First-principles data

Within r2SCAN+rVV10 with HSE06 band edges, the Sr-terminated orthorhombic perovskite-type SrHfO3(010)/Os(0001) interface is found to have an electron barrier of 2.47 eV. the largely disordered Pb3Zr–HfO2 interface, with 7 O/nm² at the interface was studied in DFT (r2SCAN) (remark: a learned potential made the glass), where its work function of the parted electrode equals 4.607 eV. Cu(111) on LiF(110) (rock salt structure) was studied in r2SCAN+rVV10 (remark: this method failed a lab check: a work of adhesion's change between two substrates), where its work of separation equals 0.60 J/m², its work of adhesion (at most twice the metal's surface energy) equals 0.60 J/m² and its contact angle equals 133 degrees. VN(100) [Fm-3m]/RbNdSe2(0001) [R-3m] was studied in r2SCAN+rVV10, where its shortest distance across equals 3.14 Å and its interface dipole equals 1.62 eV. C in place of Si at the interface of C49-TiSi2(010) on Si(001) (0.84×10¹⁴ per cm²) was studied in DFT (r2SCAN) (remark: another sort of site lies lower; the contact is strongly strained; an idealized interface; this method failed its lab check), where its segregation energy (from the interior of Si) equals -0.55 eV and its segregation energy (from the interior of C49-TiSi2) equals -0.59 eV. 6H-SiC(000-1) covered by NbSi2 was studied in DFT (r2SCAN), where its interface energy equals 2.57 J/m². Nb5Si3(100) [I4/mcm]/Cu2ZnGeS4(001) [I-42m] was studied in r2SCAN+rVV10, where its shortest distance across equals 2.31 Å and its interface dipole equals -0.71 eV. HfO2(110) [Fm-3m] (distorted by relaxation)/MoO2(100) [P4_2/mnm] was studied in r2SCAN+rVV10 (remark: an idealized interface; this method failed its lab check), where its inverse interface capacitance with frozen ions equals 3.9 m²/F and its added equivalent oxide thickness with frozen ions equals 1.4 Å.